Computed values

[DFT-r2SCAN] rhombohedral MgTe (space group R3m, No. 160): calculated band gap = 3.14 eV [observed: MgTe (phase not stated): band gap 3.49 eV]
[DFT-PBEsol] MgHf2C (space group R3m): resistivity at 300 K = 27.4 μΩ cm